Crystal & Case & Theory & Remark & Distance from Cr to Ge (the 4 nearest Ge) [Å] \\
\hline
Ge & substitutional Cr dopant, neutral, 2 unpaired electrons & PBEsol & from a small supercell, whose images affect the defect strongly & 2.42 \\